Calculated properties

At the HSE06 level, CuBiSF2 (Cmcm, #63) shows a formation energy of -1.42 eV atom⁻¹.
At the HSE06+D3(BJ) level, Pt3PdSe8 (R-3m, #166) (remark: doubtful: it includes the strain energy of another functional's geometry) shows a formation energy of -0.37 eV atom⁻¹.
At the LDA level, MgCd3Te4 (Cm, #8) (remark: doubtful: it includes the strain energy of another functional's geometry) shows a formation energy of -0.40 eV atom⁻¹.
According to PBEsol, Ba4Na4Se3SF4 (I4mm, #107) has a formation energy of -2.37 eV atom⁻¹.